monoclinic Ag2 Cu9 Ni3 Zn1 [Cm, monoclinic] by r²SCAN -> ΔE$_{f}$ 0.1 eV/atom
cubic S1 Ti1 Zr3 [Pm$\bar{3}$m, cubic] by MACE-MPA-0 (machine-learned potential) -> ΔE$_{f}$ -0.3 eV/atom
rhombohedral Al3 Ga1 Mg2 O8 [R3m, rhombohedral] by GGA-PBEsol -> ΔE$_{f}$ -2.9 eV/atom
Co2Cu7Sn3 [P3m1] by GGA-PBEsol -> ΔE$_{f}$ 0.1 eV/atom